Calculated properties

Task: estimate the DFT (r2SCAN) result for InCdSbS (space group R3m).
Answer: lattice parameter a 4.442 angstrom, lattice parameter c 21.39 angstrom, ρ 5.193 g/cm3, mean distance to the closest neighbouring atom 2.628 angstrom and average nearest-neighbor distance around Cd (CN = 4) 2.709 angstrom

Task: estimate the DFT (r2SCAN) result for LaFeMnSi2 (space group I-4m2) (remark: doubtful).
Answer: lattice parameter a 4.149 angstrom, lattice parameter c 10.17 angstrom, ρ 5.800 g/cm3 and mean distance to the closest neighbouring atom 2.577 angstrom